We ran r2SCAN meta-GGA on a substitutional chlorine impurity at the oxygen site (site 3 of 4) in ordered Zr₀.₂₅Hf₀.₇₅O₂ (space group P2/m, monoclinic) (1 in 16) (remark: doubtful) and found that its substitution energy is 4.7 eV.
When the ZnK₄As₂ (112̄0) surface (space group R3̄m, rhombohedral) (14.2 Å film) is calculated with r2SCAN meta-GGA, the ionization potential is 2.9 eV.
When ordered Cd₀.₅Zn₀.₅Te (space group R3m, rhombohedral) is calculated with DFT (PBEsol), the computed band gap is 0.7 eV.
When the (100) surface of rutile CrO2 (space group P42/mnm) (8.8 Å film) is calculated with MACE-MPA-0 (machine-learned potential), the surface energy is 0.9 J/m².
We ran DFT (PBEsol) on the ordered Zr₀.₅Ti₀.₅Si₂ (001) surface (space group P2/c, monoclinic) (6.4 Å film) and found that its density of states within about 0.2 eV of the Fermi level is 0.466 states/eV per atom.
When the SnGe₂SeTe₂ (112̄0) surface (space group P3m1, trigonal) (4.2 Å film) is calculated with DFT (PBEsol) (remark: doubtful: it includes the strain energy of another functional's geometry), the surface energy is 0.3 J/m².
We ran HSE06 hybrid DFT on BiSb₃SeTe₅ (space group Cm, monoclinic) and found that its computed widest gap near the Fermi level is 0.219 eV and its computed gap between filled and empty levels is 0.219 eV.
When the ZnPd₂Ti (110) surface (space group P4/mmm, tetragonal) (6.8 Å film) is calculated with PET-OMAD-S (machine-learned potential), the surface energy is 1.4 J/m².
When ordered NiGe₀.₅Si₀.₅ (space group P2₁/m, monoclinic) is calculated with DFT (PBEsol), the bulk modulus is 168 GPa.
When the WC-type tantalum(III) nitride (112̄0) surface (4.4 Å film) is calculated with DFT (PBEsol), the density of states within about 0.2 eV of the Fermi level is 1.012 states/eV per atom.
We ran rev-vdW-DF2 on an atomically thin sheet of 1T-iron dichloride (space group P3̄m1, trigonal) (2 layers) and found that its mean distance to the nearest neighbour is 2.450 Å, its height between the outermost atoms is 8.703 Å and its mean spacing of the layers is 5.879 Å.
When the (100) surface of Al2PAs (space group P-4m2) (6.0 Å film) is calculated with HSE06 hybrid DFT, the computed smallest direct gap is 1.152 eV.